Calculated properties

hcp Pd (P63/mmc), (0001) surface, 6.8 Å film by DFT-PBE => work function 5.31 eV; vs observed: Pd (Fm-3m): work function = 5 eV (polycrystal, preferred literature value)
ordered Sc0.5Al0.5N (R3m, no. 160) by HSEsol => theoretical band gap 4.16 eV